Computed values

Compound  System  Method  Remark  Adsorption energy, defined as E(adsorbate/surface) − E(surface) − E(free adsorbate) [eV]
iPrNH2 adsorbed on α-cristobalite SiO2(101) with 4.9 single silanols per nm²  undissociated, 0.61 molecules/nm²  r²SCAN+rVV10  this method missed its lab check  -1.01